NaC₃ in P3̄m1, No. 164
functional: r2SCAN+rVV10
E_f: 0.02 eV/atom

CoRhSe₃ in R3̄, No. 148
functional: r2SCAN+rVV10
E_f: -0.41 eV/atom

Zn₂PtO₄ in Imma, No. 74
functional: DFT (r2SCAN)
E_f: -1.22 eV/atom

Y₂Pt₆Ge in C2/m, No. 12
functional: DFT (r2SCAN)
E_f: -1.03 eV/atom

Li₃BO in Immm, No. 71
functional: DFT (r2SCAN)
E_f: -1.15 eV/atom

BiMg2VO6 in Pnma
functional: r2SCAN+rVV10
E_f: -2.52 eV/atom

Ta₂Ni₄Al in R3̄m, No. 166
functional: DFT (r2SCAN)
E_f: -0.30 eV/atom

MgGa₂SnAs₄ in I4̄2m, No. 121
functional: r2SCAN+rVV10
E_f: -0.40 eV/atom